Calculated properties

| crystal | system | functional | remark | relative energy of the transition state (zero: separated neutral site and HCl gas molecule) [eV] |
|---|---|---|---|---|
| a regular Si-Si bond near the interface of SiO2 on Si(001) | 0.2 Å into the amorphous SiO2 from interface 2, total charge 0, reaction: Si-Si + HCl → Si-Cl + H-Si | HISS | one path at one site in one model; an end point may not be fully relaxed; more than one step, with one saddle converged; not checked against measurements | 3.24 |